DFT results

## Na4Ce3SnS8 [R-3m]
r2SCAN results
average Na Bader charge: 0.87 e
average Ce Bader charge: 1.93 e
average Sn Bader charge: 1.10 e
average S Bader charge: -1.29 e

## Li2Cu2TeO6 [C2/m]
r2SCAN shifted to the HSE06 gap results
direct optical absorption onset E_onset at 1 μm⁻¹: 3.97 eV
calculated absorption onset relative to the band gap: 0.05 eV
direct optical absorption onset E_onset at 10 μm⁻¹: 3.99 eV
absorption coefficient at 589 nm from direct transitions: 0.00 per μm
ideal solar cell efficiency η (thickness L = 0.5 μm, direct absorption): 0.0 %

## Cu3Au6Zn2 [P-1]
r2SCAN results
density of states at the Fermi level: 0.27 per eV per atom

## CsRbCuAs [P21/m]
r2SCAN+rVV10 results
b-axis hole mass m_h,b: 1.1 mₑ
m* of holes at 5° from the a-axis: 1.2 mₑ
m_h at 5° to the (001) plane normal: 7.4 mₑ

## Sc2HfTaC4 [P2/m]
r2SCAN results
number of 3d electrons per scandium atom in filled states: 1.8
number of 5d electrons per hafnium atom in filled states: 2.8
number of 5d electrons per tantalum atom in filled states: 3.5
number of 2p electrons per carbon atom in filled states: 3.3
E_F-referenced center of mass of the occupied C 2p partial DOS: -2.18 eV

## Zr5Mn4Ni [P4/mmm]
r2SCAN results
resistivity–mean free path product along the worst axis: 52.6 ×10⁻¹⁶ Ω m²
spin polarization of the current: -4 %

## Zr2FePtBi2 [I-42d]
r2SCAN shifted to the HSE06 gap results
refractive index n (λ → ∞): 4.27
electronic part of the relative permittivity (ε_el): 18.3
refractive index at a wavelength of 589 nm: 6.35
birefringence in the long-wavelength limit: 0.043
refractive-index anisotropy at 589 nm: 0.621
direct optical absorption onset E_onset at 1 μm⁻¹: 1.65 eV

## LaMgNiGe2 [P4/nmm]
r2SCAN results
ε_2^inter(0.5 eV): 32
ε_2^inter(0.75 eV): 24
ε_2^inter(1 eV): 21
ε_2^inter(1.25 eV): 20
ε_2^inter(1.5 eV): 20
ε_2^inter(2 eV): 20

## Ca2Au2Sb [Immm]
r2SCAN+rVV10 results
Ca 3d partial density of states at the Fermi level per eV per Ca atom: 0.38
Au 5d partial density of states at the Fermi level per eV per Au atom: 0.046
Sb 5s partial density of states at the Fermi level per eV per Sb atom: 0.057
Sb 5p partial density of states at the Fermi level per eV per Sb atom: 0.25

## CaAuScSe3 [P21/m]
r2SCAN results
optical dielectric constant (real part, 633 nm): 12
imaginary permittivity ε″ at 633 nm: 3.9

## Na2MnO2 [C2/c]
r2SCAN+U results
magnetization M: 0.00 μB/atom

## Bi6ScNb3O18 [P1]
r2SCAN results
average Bi Bader charge: 1.98 e
average Sc Bader charge: 2.11 e
average Nb Bader charge: 2.83 e
average O Bader charge: -1.25 e